Computed values

r2SCAN run on orthorhombic Sc₂CuSi₃ [Fmmm] finished: calculated band gap = 0.0 eV
r2SCAN run on orthorhombic Ti₂Ir₅Ge [Pbam] finished: calculated band gap = 0.0 eV
HSE06 run on triclinic ZnFeP₂O₇ [P-1] finished: calculated band gap = 4.1 eV
HSE06 run on Sc6C2I11 [P-1] finished: calculated band gap = 1.3 eV
r²SCAN+rVV10 run on I-AuBr [I41/amd] finished: calculated band gap = 2.0 eV
HSE06 run on TlPuGeO5 [P-1] finished: calculated band gap = 1.8 eV
HSE06 run on monoclinic Sr₄AsPCl₂ [P2/m] finished: calculated band gap = 2.0 eV
r²SCAN+U run on monoclinic Na₂FeSn(PO₄)₃ [C2] finished: calculated band gap = 2.9 eV
HSE06 run on monoclinic Li₂MgRh₂O₆ [C2/m] finished: calculated band gap = 0.8 eV
HSE06 run on Ta2PdTe5 [Cmcm] finished: calculated band gap = 0.0 eV
r2SCAN run on Ti2CoIn [C2/m] finished: calculated band gap = 0.0 eV
HSE06 run on rhombohedral Ag₃BiSe₃ [R-3] finished: calculated band gap = 1.4 eV